Simulation summary

ordered Al0.375In0.625 (Amm2, no. 38) | DFT-HSE06 (remark: doubtful: the cell and its end members may not have kept one structure) | energy of mixing from Al and In in the P63/mmc structure 151.6 meV/atom